DFT results

Calculations on a neutral Va_Sb center (site 3 of 3) in triclinic CdSb6S8I4 [P-1, #2] (vs. pure elements, 38 atoms/cell) with GGA-PBEsol (remark: doubtful: this method may have relaxed the cell to another structure than the given one) yield a formation enthalpy of 3.4 eV. With MACE-MPA-0 (machine-learned potential), we obtain for a neutral H_i center in monoclinic Cu5RuTi6 [Cm, #8] (vs. pure elements, 36 atoms/cell) a formation enthalpy of -0.7 eV. Calculations on a neutral As interstitial in ZrIrAs [Imm2] (24-atom cell, from the pure elements) with MS0 (remark: doubtful: it includes the strain energy of another functional's geometry) yield a formation enthalpy of 2.2 eV. Calculations on a neutral Mo vacancy (site 1 of 2) in TaMo2ReSe8 [Pmm2] (24-atom cell, from the pure elements) with GGA-PBEsol (remark: doubtful: it includes the strain energy of another functional's geometry) yield a formation enthalpy of 3.9 eV. With r2SCAN+SOC, we obtain for a neutral As_P center in tetragonal In4P2AsSb [P-4m2, #115] (vs. pure elements, 32 atoms/cell) a formation enthalpy of -0.1 eV. With r²SCAN, we obtain for a neutral Si vacancy (6-fold site) in Sc3Si5 [P31m] (24-atom cell, Sc-rich) a formation enthalpy of -0.4 eV. With BEEF-vdW, we obtain for a neutral Pt vacancy (site 4 of 5) in WPt14Pd [P4/mmm] (32-atom cell, from the pure elements) a formation enthalpy of 1.1 eV. Calculations on a neutral Va_Ca center in tetragonal Cu4PdCa2Ge3 [P-4m2, #115] (vs. pure elements, 30 atoms/cell) with r2SCAN+SOC (remark: doubtful: it includes the strain energy of another functional's geometry) yield a formation enthalpy of 3.6 eV. Calculations on a neutral Va_Zr center in cubic Co4TaZr [F-43m, #216] (vs. pure elements, 24 atoms/cell) with HSE (remark: doubtful: it includes the strain energy of another functional's geometry) yield a formation enthalpy of 1.4 eV. Calculations on a neutral Zn_Sn center (4-fold site) in tetragonal Sn2Zn2Ca [P4/nmm, #129] (vs. pure elements, 30 atoms/cell) with DFT-LDA (remark: doubtful: it includes the strain energy of another functional's geometry) yield a formation enthalpy of 0.4 eV. Calculations on a neutral Va_Ta center in rhombohedral Ta3ZrCa3N8 [R-3m, #166] (vs. pure elements, 30 atoms/cell) with PET-OMAD-S (machine-learned potential) yield a formation enthalpy of 9.9 eV. With r²SCAN, we obtain for a neutral Se_V center (site 1 of 3) in monoclinic V5Se8 [C2/m, #12] (supercell size: 26 atoms, chemical potential limit: Se-rich) (remark: doubtful) a formation enthalpy of 1.4 eV. Calculations on a neutral Te-on-Sn antisite in SnSTe [I41md] (24-atom cell, from the pure elements) with AM05 (remark: doubtful: it includes the strain energy of another functional's geometry) yield a formation enthalpy of 0.6 eV. Calculations on a neutral Va_La center in rhombohedral FeLa2NaO6 [R-3, #148] (vs. pure elements, 30 atoms/cell) with r2SCAN+rVV10 yield a formation enthalpy of 13.6 eV. With SOGGA, we obtain for a neutral As vacancy in Cs4AsI [R-3m] (24-atom cell, from the pure elements) a formation enthalpy of 1.6 eV. Calculations on a neutral Va_Cu center (site 3 of 3) in trigonal Al6Cu3Ru [P3m1, #156] (vs. pure elements, 40 atoms/cell) with r²SCAN yield a formation enthalpy of 1.6 eV. Calculations on a neutral Va_Hf center (14-fold site) in trigonal Hf6BGe2 [P31m, #157] (vs. pure elements, 27 atoms/cell) with r2SCAN+SOC (remark: doubtful: it includes the strain energy of another functional's geometry) yield a formation enthalpy of 4.0 eV. Calculations on a neutral Va_Ge center in cubic IrRuMgGe [F-43m, #216] (vs. pure elements, 32 atoms/cell) with GGA-PBEsol yield a formation enthalpy of 4.9 eV. Calculations on a neutral Va_Zr center (site 2 of 2) in orthorhombic Zr3MgN [Pmmm, #47] (vs. pure elements, 30 atoms/cell) with r²SCAN yield a formation enthalpy of 2.8 eV. With HSE, we obtain for a neutral Cu_Pt center (next to 11 Cu and 1 Pt) in monoclinic Cu8Pt3 [C2/m, #12] (supercell size: 33 atoms, chemical potential limit: Pt-rich) (remark: doubtful: it includes the strain energy of another functional's geometry) a formation enthalpy of 0.6 eV. With HSE, we obtain for a neutral Va_F center (site 3 of 3) in monoclinic AgFeKF6 [C2, #5] (vs. pure elements, 27 atoms/cell) (remark: doubtful: the cells may be in different spin or electronic states, so their differences needn't come from the stated change) a formation enthalpy of 1.9 eV. With TM, we obtain for a neutral Ga_i center in trigonal GaBaP2O8 [P-3, #147] (vs. pure elements, 36 atoms/cell) (remark: doubtful: it includes the strain energy of another functional's geometry) a formation enthalpy of -5.9 eV. Calculations on a neutral Va_Ru center in rutile RuO2 (supercell size: 24 atoms, chemical potential limit: O-rich) with GGA-PBEsol yield a formation enthalpy of -0.5 eV. Calculations on a neutral H_i center in tetragonal CdTlF2Cl [P4mm, #99] (vs. pure elements, 30 atoms/cell) with r2SCAN+rVV10 yield a formation enthalpy of 2.0 eV.